Task: estimate the PBEsol ΔSCF on r²SCAN+rVV10 geometries result for a Si atom (in a molecule with no bond to the surface; bonded to 2 N and 2 C) of intact adsorbed SiMe2(NMe2)2 on amorphous SiO₂ with 4.1 OH groups/nm² (coverage = 0.69/nm2) (remark: not checked against measurements; one small patch, and a learned potential made the glass; the surface is metastable, as it has a lower form).
Answer: core-level Si 2p3/2 binding-energy shift (relative to Si bonded to 2 N and 2 C in gaseous SiMe2(NMe2)2) 0.91 eV